[r²SCAN+U] Fe1 O6 Os2 in C2/m, monoclinic: shear modulus = 121.5 GPa
[r2SCAN] Mg4Sb2S in I-4m2: ΔH_f = -0.77 eV/atom
[r²SCAN+rVV10] Bi6 Ca3 Cl8 Te2 in C2/m, monoclinic, spin polarization neglected: mass per unit volume = 5.31 g/cc, cohesive energy = 3.48 eV/atom
[r²SCAN+rVV10] TlSe-type InGaSe2 in I4/mcm: mass fraction released as Se in the first step = 23.1 %
[r2SCAN] Gd1 P1 Rh1 in I41md, tetragonal (remark: the magnetic order is undecided): maximum on-site magnetic moment = 7.05 Bohr magnetons, net magnetization = 0.00 T, absolute value of the spin polarization at E_F = 0.0 %, energetic preference for ferromagnetism over the lowest-lying alternative ordering = -1 meV per magnetic atom
[r²SCAN+U] LaCdFe2O6 in Pmc21: ΔH_f = -2.07 eV/atom
[r2SCAN] Cu3 Rb2 S3 in P4/nmm, tetragonal, spin polarization neglected: volume per atom = 21.2 Å³/atom
[r2SCAN] Cl6 Co2 Cs7 F5 in P4/mmm, tetragonal: maximum on-site magnetic moment = 2.59 Bohr magnetons, net magnetization = 0.00 T, energetic preference for ferromagnetism over the lowest-lying alternative ordering = -42.8 meV per magnetic atom
[r2SCAN] Nb1 O5 Th2 in I4/m, tetragonal: volume per atom = 14.5 Å³/atom
[HSEsol] ordered Cs0.8Rb0.2Br in R-3m, rhombohedral: ΔH_f = -1.91 eV/atom
[r²SCAN+U] Fe1 La1 O6 Ru1 in P21/m, monoclinic: ΔH_f = -1.99 eV/atom
[r2SCAN] Ra2ScUO6 in Fm-3m: maximum on-site magnetic moment = 0.89 Bohr magnetons, net magnetization = 0.00 T, energetic preference for ferromagnetism over the lowest-lying alternative ordering = 0.0 meV per magnetic atom
[HSE06] As1 Rh1 S1 in Pca21, orthorhombic: calculated energy gap = 1.86 eV [expt.: As1 Rh1 S1 (phase not stated): band gap 1.2 eV]
[r2SCAN] Cs2 Ga1 Li3 O4 in Ibam, orthorhombic: volume per atom = 14.9 Å³/atom
[r2SCAN] Ge1 Mo1 Zr1 in P-62m, hexagonal: volume per atom = 17.5 Å³/atom
[r2SCAN] Be1 Li1 N1 in P4/nmm, tetragonal: ΔH_f = -0.97 eV/atom